Simulation summary

orthorhombic Fr2TlTaO4 (#44), V_O^{×} (5-fold site), 32-atom supercell by r²SCAN0 → calculated gap between filled and empty levels 3.028 eV
magnesium metasilicate post-perovskite, (110) surface plane, 5.2 Å thick film by HSE06 → surface energy 0.9 J/m2
rutile iridium oxide, Li_Ir, 1 in every 8 substituted by SevenNet-0 (machine-learned potential) → substitution energy -1.6 eV
monoclinic Bi2Se3O10 (#15), As_O (site 4 of 5), 1 in every 20 substituted by LDA (remark: doubtful: it includes the strain energy of another functional's geometry) → substitution energy 4.4 eV
orthorhombic Ir3B2 (#43), (010) surface plane, 12.0 Å thick film by LDA → density of states within about 0.2 eV of the Fermi level 0.637 states/eV per atom
TiS (P63/mmc), N substituting for S, 1 in 18 by r²SCAN → lattice constant a 3.261 Å, lattice constant c 6.345 Å, mean distance from the doped site to its 6 nearest neighbours 2.236 Å, change in volume per atom -1.442 %
monoclinic MnPdO4 (#12), two-dimensional crystal, 1 layer thick by r²SCAN+rVV10 (remark: not the ground state; doubtful) → hole mass (harmonic mean over directions) 3.335 m_e
hexagonal LaPdP (#194), Pt_Pd, 1 in every 8 substituted by r²SCAN-L (remark: doubtful: it includes the strain energy of another functional's geometry) → substitution energy -0.3 eV
rock-salt PbTe (Fm-3m), Nb substituting for Pb, 1 in 16 by AM05 (remark: doubtful: the moment doesn't fit the electron count, so bands are partly filled on this k-mesh) → net spin moment of the cell 2.65 μB, largest spin moment on one atom 1.781 μB
B2 WMo (Pm-3m), V substituting for W, 1 in 16 by PBEsol → substitution energy -0.5 eV
orthorhombic ScPoBr (#59) by BEEF-vdW → mean electron effective mass 1.62 m_e
orthorhombic Pb3TeO4I2 (#38), (010) surface plane, 8.6 Å thick film by HSE06 → electron affinity 4.5 eV
monoclinic AsSe2 (#12) by rVV10 (remark: doubtful) → mean electron effective mass 0.17 m_e
triclinic AgZnAlSe3 (#1) by PBEsol → bulk modulus 62 GPa
TeO3 (R-3c), W substituting for Te, 1 in 8 by SG4 → substitution energy -4.7 eV
tetragonal Nb2Ir9Rh (#123) by optPBE-vdW → density of states within about 0.4 eV of the Fermi level 0.810 states/eV per atom
Ag2AuGaF6 (C2/m), (010) surface, 8.5 Å film by HSE06 → surface energy 0.2 J/m2
orthorhombic Ca4Cu3Zn (#25), C_i^{×}, 32-atom supercell by HSEsol → density of states within about 0.4 eV of the Fermi level 0.454 states/eV per atom
TaNiCu (P-6m2) by r²SCAN → volume 13 Å³/atom
tetragonal Ga2Al (#123), (001) surface plane, 12.2 Å thick film by r²SCAN → surface energy 0.6 J/m2
orthorhombic In2BiTe (#63) by r²SCAN → volume 33 Å³/atom
ScCu2O4 (I41/a), neutral H interstitial, 28-atom cell by HSE06 → density of states within about 0.4 eV of the Fermi level 0.035 states/eV per atom, spin polarisation near the Fermi level 91.06 %, net spin moment of the cell 5 μB, largest spin moment on one atom 0.697 μB
cementite-type Cr3C by v2-sregTM → density of states within about 0.4 eV of the Fermi level 0.815 states/eV per atom
triclinic BaZnP2O7 (barium zinc pyrophosphate) (#2), Ga_Zn, 1 in every 4 substituted by r²SCAN+D3(BJ)-ATM → net spin moment of the cell 1 μB, largest spin moment on one atom 0.253 μB
cubic Rh (rhodium) (#225), Zr_Rh, 1 in every 27 substituted by vdW-DF-C09 (remark: doubtful: it includes the strain energy of another functional's geometry) → substitution energy -2.3 eV
monoclinic Mg5Rh6Cu (#12), Fe_Rh (next to 2 Cu, 6 Mg and 6 Rh), 1 in every 12 substituted by r²SCAN+rVV10 → density of states within about 0.4 eV of the Fermi level 0.643 states/eV per atom, spin polarisation near the Fermi level -6.98 %, net spin moment of the cell 4.035 μB, largest spin moment on one atom 3.311 μB
orthorhombic Ru3NiAl6 (#38), (010) surface plane, 4.3 Å thick film by LDA (remark: doubtful) → density of states within about 0.2 eV of the Fermi level 0.706 states/eV per atom
Pd4Se3S5 (P3m1) by vdW-DF3-opt1 (remark: doubtful: it includes the strain energy of another functional's geometry) → energy of mixing from PdSe2 and PdS2 in the P-3m1 structure 2.683 meV/atom
χ-WCo3, Li_Co, 1 in every 18 substituted by PBEsol → substitution energy 1.3 eV
tetragonal Zr2InAl (#119) by HSE12s → density of states within about 0.2 eV of the Fermi level 0.344 states/eV per atom, mean Fermi velocity 3.960 10⁵ m/s
TaSnS2Se2 (P-3m1) by r²SCAN+D3(BJ) → density of states within about 0.4 eV of the Fermi level 0.287 states/eV per atom
monoclinic CuBSSe (#9), (010) surface plane, 7.2 Å thick film by PBEsol → surface energy 0.4 J/m2